{"compound": "gas-phase oxidative addition Pt(CH3)2(cod) + HF → PtH(CH3)2(cod)F", "system": "cod: 1,5-cyclooctadiene", "method": "ωB97X-D3(BJ)", "remark": "the path may end in a higher isomer of the product", "F-H distance (broken bond, in the product) [Å]": 3.61, "F-H Mayer bond order (broken bond, in the product)": 0.07, "Pt-F distance (new bond in the product) [Å]": 2.07, "Pt-F Mayer bond order (new bond in the product)": 0.54, "Pt-H distance (new bond in the product) [Å]": 1.55, "Pt-H Mayer bond order (new bond in the product)": 0.86}